An In atom (bonded to 6 O; 2.48 Å from the defect) at interstitial H (charge +1; as a hydroxyl; nearest metals Zn at 2.2 Å, Zn at 2.4 Å, In at 2.5 Å, Ga at 2.7 Å and Ga at 2.8 Å) in amorphous form of InGaZnO4 was studied in LAK on r2SCAN geometries (remark: such values missed their lab check, which had only other elements; a learned potential made the glass), where its nuclear quadrupole interaction constant C_Q(¹¹⁵In) equals 88 MHz.
The reaction Si-O + CH3OH → Si-OCH3 + H-O of one molecule with one Si-O bond in amorphous SiO2 network (a single 1.62 Å bond, picked for its low product energy, between the attacked Si (bound to 4 O) and the leaving O (bound to 2 Si, bond angle 143°)) was studied in rev-vdW-DF2 on r2SCAN+rVV10 geometries (remark: not checked against measurements; a learned potential made the glass), where its pre-reaction complex (PRC) formation energy from the free gas molecule and the empty glass host equals -0.33 eV.